Simulation summary

Task: estimate the PBEsol result for tetragonal Mg4CuO5 (110) (space group No. 139) (t_film = 6.3 Å) (remark: doubtful).
Answer: work function 3.86 eV